Calculated properties

| compound | symmetry | system | method | result |
|---|---|---|---|---|
| Al2CuAgSe4 | I-4 | - | PBE+D3(BJ) | hole mass (harmonic mean over directions) 0.364 m_e |
| Pd2TiTaSi4 | Pm | under an applied pressure of 2.5 GPa | DFT-PBE | volume 15.1 Å³ per atom |
| NbInS4 | - | 2D sheet | DFT (LDA) | electron affinity 6.14 eV |
| ordered In0.5Ga0.5Sb | P1 | Cm ordered phase, 58% dissimilar pairs | PET-MAD-S 1.6+D3(BJ) (machine-learned potential) | energy relative to the P3m1 order -3.598 meV/atom |